First-principles data

Q: What does DFT-PBE give for ordered Ba0.5Ca0.5GaBi [#10]?
A: The DOS within ~0.2 eV of EF is 0.351 states/eV per atom.

Task: estimate the DFT-r2SCAN result for ordered Hf0.8Ti0.2N [#139].
Answer: DOS within ~0.2 eV of EF 0.332 states/eV per atom

Q: What does rSCAN give for LuRu3B2 [#191] (+1.5% (0001) biaxial strain)?
A: The DOS within ~0.2 eV of EF is 0.621 states/eV per atom.

Q: What does DFT-PBEsol give for PtCu3 [#12] (-1.5% (100) biaxial strain)?
A: The DOS within ~0.2 eV of EF is 0.379 states/eV per atom, the average Fermi velocity is 6.471 10⁵ m/s, the strain energy is 6.806 meV atom⁻¹ and the mean in-plane normal stress in the tension-positive convention is -5.762 GPa.

Task: estimate the TPSS result for Ti2CN [#166] (+2% (0001) biaxial strain).
Answer: DOS within ~0.2 eV of EF 0.333 states/eV per atom and average Fermi velocity 5.846 10⁵ m/s

Q: What does DFT-PBE give for AlBP2 [#51] (remark: doubtful)?
A: The DOS within ~0.2 eV of EF is 0.033 states/eV per atom.

Q: What does DFT-PBE give for LuNi2P2C [#139]?
A: The DOS within ~0.2 eV of EF is 0.511 states/eV per atom, the direction-averaged ωp is 4.397 eV, the ωp (basal plane) is 4.593 eV, the c-axis unscreened plasma energy is 3.975 eV, the ρ × λ (directional average) is 11.89 10⁻¹⁶ Ω m² and the ab-plane ρ × λ is 11.48 10⁻¹⁶ Ω m².

Task: estimate the DFT-PBE result for ordered ZnS0.5Se0.5 [#166].
Answer: DOS within ~0.2 eV of EF 0.215 states/eV per atom and average Fermi velocity 3.855 10⁵ m/s